gas-phase reaction Zr(NMe2)3(OMe) → ZrH(NMe2)3 + HCHO
functional: PBE0-D3(BJ)
imaginary frequency of the transition state (absolute value): 62 cm^-1
interatomic distance between carbon and hydrogen in the transition state, for the bond that breaks: 2.223 Å
interatomic distance between zirconium and oxygen in the transition state, for the bond that breaks: 3.281 Å
r‡(Zr···H), forming: 1.924 Å

the reaction cyclo[CH2CH2CH2CH2CH2]* → cyclo[CH2CH2CH2CH2CH]* + H* on W(110)
functional: rev-vdW-DF2
C-H separation at the saddle point for the dissociating bond: 1.56 Å
magnitude of the imaginary vibrational wavenumber at the saddle point, slab kept rigid: 834 cm^-1
net atomic Bader charges summed over the adsorbate in the transition state: -0.38 e
ΔZPE‡ (forward): -0.14 eV

one Mg atom on free-standing monolayer h-BN with a four-atom hole (one N and its three neighbours) whose 6 rim atoms are replaced by O
functional: r2SCAN+rVV10
remark: not checked against measurements; the saddle is unconfirmed
ΔE‡ for passage through the sheet, relative to the landing site: 0.92 eV

amorphous SiO2 with 4.1 OH per nm², band of the Si-H stretch of SiH2 bonded to two O (2 modes per cell) at the reacting site after the step O-H* + O-SiH3* → (O)2SiH2* + H2 (earlier: SiH3(NiPr2) binds at O-H and loses NiPr2 as HNiPr2), 1.5 nm² cell
functional: rev-vdW-DF2
remark: such values missed their lab check in r2SCAN+rVV10; one small patch, and a learned potential made the glass; the product may have lower forms
intensity-weighted band center in the harmonic approximation: 2219 cm^-1

cubic boron nitride, C replacing B (CB), charge +1, atom: B with 4 N at 1.55 to 1.60 Å, 2.6 Å from the defect
functional: PBEsol ΔSCF on r2SCAN geometries
remark: such values missed their lab check, which had only other elements
B 1s binding energy shift with respect to the pristine bulk: 0.80 eV

amorphous indium gallium zinc oxide with an atomic ratio of In:Ga:Zn = 5:1:3, O atom (bonded to 4 In; 3.32 Å from the defect) at interstitial H (charge -1; as a hydroxyl; nearest metals Zn at 2.4 Å, In at 2.5 Å, In at 2.6 Å, In at 2.9 Å and In at 3.1 Å)
functional: r²SCAN
remark: not checked against measurements; a learned potential made the glass; it may ionize in a larger cell; metals trap two of the electrons, and in HSE06 such forms are almost never as stable as charge +1; includes a lasting rearrangement of the glass; without the cell's charged background, about 0.2 eV higher per unit of positive charge; with the core hole its sign may differ
initial-state oxygen 1s core-electron binding energy minus its mean value in the film without defects: 0.30 eV
initial-state O 1s core-level binding energy shift relative to the same atom in the defect-free structure: -0.22 eV

Ru(0001), with a quarter layer of O in hcp hollows (2×2), C atom (bonded to O and 2 C) of intact adsorbed hexafluoroacetylacetone (enol), coverage 0.99 per nm²
functional: RPBE ΔSCF on r2SCAN+rVV10 geometries
remark: its lab check passed, but had no case like this
C 1s binding energy (referenced to the Fermi level, calibrated to one measured line): 285.65 eV

acid dissociation [HfF3(OH)(H2O)2] ⇌ [HfF3(OH)2(H2O)]⁻ + H⁺ in water
functional: ωB97M-V/SMD//B3LYP-D4 with 12 explicit outer waters plus a DLPNO-CCSD(T) correction found without them
remark: the same calculation in ωB97M-V/SMD missed its lab check; the method's mean absolute error on like measurements is 1.9 log units
dissociation constant (pKa, 25 °C): 7.6

reaction MoCp2* → Mo(cyclo[CCHCHCHCH])(Cp)* + H* on Si-terminated tetragonal MoSi2(112)
functional: RPBE//rev-vdW-DF2
remark: the barrier may be too low, as DFT didn't follow the whole path
reaction barrier measured from the adsorbed reactant: 1.48 eV

O interstitial segregant at the (101)[010] symmetrical tilt grain boundary in CuAl2 (θ phase), most stable site, one solute atom per 0.92 nm²
functional: r²SCAN
remark: a lower structure of the clean boundary exists
minimum O-Al distance from the solute: 1.84 Å
atoms-in-molecules (AIM) charge of the O solute atom: -1.88 e
V_Vor(O solute): 11.0 Å3

B at the coherent interface of Ir(111) with Ru(0001), one solute atom per 0.77 nm², matched at 1:1 surface cells, rotated by 0°, Ru strained by 0.5% and 0.5%
functional: RPBE
remark: the same calculation in r2SCAN missed its lab check; an idealized interface, with no sites tried inside the Ru; the conductor would break within itself first
change in Griffith work of interfacial separation per solute atom (Rice-Wang, negative if embrittling), solute on the ruthenium fracture surface: -0.63 eV

CH2COH* → CHCOH* + H* on Rh(111)
functional: harmonic transition-state theory on RPBE//rev-vdW-DF2
log10 of the rate constant of the forward reaction in s⁻¹ at 200 °C: 10.5
log10 of the rate constant of the forward reaction in s⁻¹ at 300 °C: 11.0
log10 of the rate constant of the forward reaction in s⁻¹ at 400 °C: 11.3
log₁₀(k_−1/s⁻¹), reverse step, per site with θ = 1 for each reacting adsorbate, T = 300 °C: 7.2

amorphous indium gallium zinc oxide with an atomic ratio of In:Ga:Zn = 3:1:2, O atom (bonded to 1 Ga and 3 Zn; 2.75 Å from the defect) at interstitial H (charge +1; as a hydroxyl; nearest metals Zn at 2.3 Å, Ga at 2.4 Å, Zn at 2.7 Å, In at 2.8 Å and Ga at 2.9 Å)
functional: LAK on r2SCAN geometries
remark: such values missed their lab check; a learned potential made the glass
¹⁷O quadrupolar coupling constant C_Q: -2.24 MHz

third intermediate in the aqueous cleavage of the Si-O bond of SiF3-OSi(OH)3 (a cluster model of SiO2) by NH3, 3 further explicit waters, etchant at 1 mol/L, associative path; at this point: adduct
functional: B3LYP-D4/C-PCM
distance between the central Si and the leaving O: 1.730 Å
Si–N distance to the incoming group: 1.966 Å
bond angle between the newly attached and departing groups: 177 °

cuprite (dicopper oxide), complex of an O monovacancy and H at an interstitial site (V_O–H_i), charge -1, atom: O with 4 Cu at 1.82 to 1.89 Å, 2.5 Å from the defect
functional: PBEsol ΔSCF on r2SCAN geometries
remark: such values missed their lab check; less sure, as charge may have moved towards the hole
O 1s binding energy shift with respect to the pristine bulk: -0.88 eV

amorphous indium gallium zinc oxide with an atomic ratio of In:Ga:Zn = 1:2:1, O atom (bonded to 3 Ga; 2.96 Å from the defect) at interstitial H (charge -1; as a hydroxyl; nearest metals Zn at 2.5 Å, Zn at 2.5 Å, Zn at 2.5 Å, Ga at 3.2 Å and Ga at 3.2 Å)
functional: HSE06 on r2SCAN geometries
remark: such values missed their lab check; a learned potential made the glass; metals trap two of the electrons, and in HSE06 such forms are almost never as stable as charge +1; includes a lasting rearrangement of the glass
¹⁷O quadrupolar coupling constant C_Q: 5.83 MHz